Calculated properties

Calculations on monoclinic Ag1 Co4 Ni3 (P2/m) with PBEsol yield an a-axis lattice constant of 4.388 Å, a b of 2.508 Å, a length of lattice vector c of 8.283 Å, a ρ_calc of 9.624 g/cc, an average nearest-neighbour interatomic distance of 2.437 Å and a lattice angle β of the conventional cell of 100.4 degrees.
Calculations on trigonal C6 Ge2 Si5 Sn3 (P3m1) (biaxially strained by +0.8% in the (0001) plane) with r2SCAN+rVV10 yield an a-axis lattice constant of 3.311 Å, a length of lattice vector c of 25.51 Å, a ρ_calc of 4.895 g/cc, an average nearest-neighbour interatomic distance of 2.016 Å, a shortest Si–X distance (X in the first shell) of 1.862 Å and an out-of-plane strain ε⊥ for the (0001) orientation of -0.222 %.
Experimentally, unstrained PtSn2 (fluorite type, Fm-3m) has a = 6.425 Å. With r²SCAN, we obtain for fluorite-type PtSn2 (Fm-3m) (biaxially strained by +0.75% in the (111) plane) an a-axis lattice constant of 6.498 Å, a ρ_calc of 10.47 g/cc, an average nearest-neighbour interatomic distance of 2.794 Å, a shortest Pt–X distance (X in the first shell) of 2.794 Å, a longest Pt bond length in the first coordination shell of 2.820 Å and an out-of-plane strain ε⊥ for the (111) orientation of -0.874 %.
Calculations on Mg4Sn3S7 (Imm2) (at 2 GPa) with HSE06 yield an a-axis lattice constant of 3.768 Å, a b of 5.495 Å, a length of lattice vector c of 27.42 Å, a ρ_calc of 3.965 g/cc, an average nearest-neighbour interatomic distance of 2.612 Å and a shortest Mg–X distance (X in the first shell) of 2.528 Å.